r2SCAN+SOC + Boltzmann transport with a constant mean free path gives IrIn3 (Pnma) (r2SCAN structure, axes c < a < b) (remark: the same calculation in r2SCAN missed its lab check) an apparent carrier concentration from the magnitude of the mean Hall coefficient at 295 K of 2.78 ×10²² cm⁻³ and a Hall mobility μ_H at 295 K per nanometer of mean free path of 0.907 cm²/(V s).
LAK + Boltzmann transport with a constant mean free path predicts that SrPd3O4 (Pm-3n) (r2SCAN structure) (remark: the same calculation in r2SCAN missed its lab check; it has a gap, or nearly one, in some functional, so may be no metal) has an apparent carrier concentration from the magnitude of the mean Hall coefficient at 295 K of 0.270 ×10²² cm⁻³ and a Hall mobility μ_H at 295 K per nanometer of mean free path of 1.73 cm²/(V s).
r2SCAN+SOC + Boltzmann transport with a constant mean free path gives IrLaSi (P213) (r²SCAN geometry) (remark: the same calculation in r2SCAN missed its lab check) an apparent carrier concentration from the magnitude of the mean Hall coefficient at 295 K of 0.746 ×10²² cm⁻³ and a Hall mobility μ_H at 295 K per nanometer of mean free path of 2.26 cm²/(V s).
r2SCAN + Boltzmann transport with a constant mean free path predicts that Au2CaSi2 (I4/mmm) (r²SCAN geometry) (remark: this method missed its lab check; the bands' parts of the mean Hall coefficient nearly cancel, so unequal scattering could change even its sign) has an apparent carrier concentration from the magnitude of the mean Hall coefficient at 295 K of 17.8 ×10²² cm⁻³ and a Hall mobility μ_H at 295 K per nanometer of mean free path of 0.235 cm²/(V s).
PBEsol + Boltzmann transport with a constant mean free path gives sodium (Na) (P63/mmc) (r²SCAN geometry) (remark: the same calculation in r2SCAN missed its lab check) an apparent carrier concentration from the magnitude of the mean Hall coefficient at 295 K of 2.65 ×10²² cm⁻³ and a Hall mobility μ_H at 295 K per nanometer of mean free path of 1.65 cm²/(V s).
r2SCAN+SOC + Boltzmann transport with a constant mean free path predicts that La2Ni2In (Pbam) (r2SCAN structure, axes c < a < b) (remark: the same calculation in r2SCAN missed its lab check; so anisotropic that a polycrystal's value can lie far from the mean) has an apparent carrier concentration from the magnitude of the mean Hall coefficient at 295 K of 1.68 ×10²² cm⁻³ and a Hall mobility μ_H at 295 K per nanometer of mean free path of 1.69 cm²/(V s).
r2SCAN + Boltzmann transport with a constant mean free path predicts that Mg (Im-3m) (r2SCAN structure) (remark: this method missed its lab check; the lattice has imaginary phonons at 295 K in one or more functionals; the bands' parts of the mean Hall coefficient nearly cancel, so unequal scattering could change even its sign) has an apparent carrier concentration from the magnitude of the mean Hall coefficient at 295 K of 11.0 ×10²² cm⁻³ and a Hall mobility μ_H at 295 K per nanometer of mean free path of 0.626 cm²/(V s).
r2SCAN + Boltzmann transport with a constant mean free path gives orthorhombic copper germanium selenide (after r2SCAN structural relaxation, unit cell with a < c < b) (remark: this method missed its lab check; it has a gap, or nearly one, in some functional, so may be no metal; so anisotropic that a polycrystal's value can lie far from the mean) an apparent carrier concentration from the magnitude of the mean Hall coefficient at 295 K of 0.148 ×10²² cm⁻³ and a Hall mobility μ_H at 295 K per nanometer of mean free path of 3.57 cm²/(V s).
r2SCAN + Boltzmann transport with a constant mean free path predicts that Ca5CdCu2 (I4/mcm) (r²SCAN geometry) (remark: this method missed its lab check; the bands' parts of the mean Hall coefficient nearly cancel, so unequal scattering could change even its sign) has an apparent carrier concentration from the magnitude of the mean Hall coefficient at 295 K of 18.5 ×10²² cm⁻³ and a Hall mobility μ_H at 295 K per nanometer of mean free path of 0.161 cm²/(V s).
LAK + Boltzmann transport with a constant mean free path gives LaPdTl (P-62m) (r2SCAN structure) (remark: the same calculation in r2SCAN missed its lab check; so anisotropic that a polycrystal's value can lie far from the mean) an apparent carrier concentration from the magnitude of the mean Hall coefficient at 295 K of 1.31 ×10²² cm⁻³ and a Hall mobility μ_H at 295 K per nanometer of mean free path of 2.48 cm²/(V s).
LAK + Boltzmann transport with a constant mean free path predicts that Cr3Si-type Mo3Pt (r²SCAN geometry) (remark: the same calculation in r2SCAN missed its lab check; the lattice has imaginary phonons at 295 K in one or more functionals) has an apparent carrier concentration from the magnitude of the mean Hall coefficient at 295 K of 18.2 ×10²² cm⁻³ and a Hall mobility μ_H at 295 K per nanometer of mean free path of 0.354 cm²/(V s).
r2SCAN+SOC + Boltzmann transport with a constant mean free path predicts that A15 Nb3Os (Pm-3n) (r2SCAN structure) (remark: the same calculation in r2SCAN missed its lab check) has an apparent carrier concentration from the magnitude of the mean Hall coefficient at 295 K of 10.3 ×10²² cm⁻³ and a Hall mobility μ_H at 295 K per nanometer of mean free path of 0.545 cm²/(V s).